Calculated properties

| formula | system | theory | remark | result |
|---|---|---|---|---|
| gaseous VCl3(NEt2) | name: trichloro(diethylamido)vanadium | B2GP-PLYP-D3(BJ)//ωB97X-D3(BJ) | not checked against measurements | VDE of the anion 3.77 eV |
| gaseous MoCpF2 | name: (cyclopentadienyl)difluoromolybdenum | CCSD(T)//ωB97X-D3(BJ) | not checked against measurements | VDE of the anion 1.53 eV |
| gaseous CoCp(NMe3) | name: (cyclopentadienyl)(trimethylamine)cobalt | PBE0-D3(BJ)//ωB97X-D3(BJ) | not checked against measurements; the ion is at best metastable | vertical detachment energy (VDE) of the anion as a loosely bound fragment complex 0.96 eV |
| gaseous Si(tBu)F3 | name: (tert-butyl)trifluorosilane | CCSD(T)//ωB97X-D3(BJ) | not checked against measurements; the ion is at best metastable | VDE of the anion 1.57 eV |
| gaseous Co(CO)2(NO)(NCMe) | name: (acetonitrile)dicarbonyl(nitrosyl)cobalt | PBE0-D3(BJ)//ωB97X-D3(BJ) | not checked against measurements | vertical detachment energy (VDE) of the anion as a loosely bound fragment complex 2.53 eV |
| gaseous RhCp(CO)(thf) | name: carbonyl(cyclopentadienyl)(tetrahydrofuran)rhodium | B2GP-PLYP-D3(BJ)//ωB97X-D3(BJ) | not checked against measurements; lacks the spin-orbit correction | vertical detachment energy (VDE) of the anion as a loosely bound fragment complex 2.34 eV |
| gaseous ZrCl4(NCMe) | name: (acetonitrile)tetrachlorozirconium | r2SCAN-D4//ωB97X-D3(BJ) | not checked against measurements | vertical detachment energy of the rearranged negative ion 3.33 eV |
| gaseous Ru(CO)(tBu-dad) | name: carbonyl(1,4-di-tert-butyl-1,4-diazabutadiene)ruthenium | B2GP-PLYP-D3(BJ)//ωB97X-D3(BJ) | not checked against measurements | VDE of the anion 1.58 eV |